DFT results

* AlMoO6Sr2 (space group Fm-3m): rev-vdW-DF2 density of states N(E) averaged over approximately EF ± 0.4 eV 0.361 states/eV per atom, spin polarisation of the electronic states near the Fermi level 52.41 %, maximum local spin moment 0.772 Bohr magnetons
* C3Cu2S3 (space group P-1), Ca_Cu center (site 2 of 3), site fraction 1/8: LDA density of states N(E) averaged over approximately EF ± 0.4 eV 0.249 states/eV per atom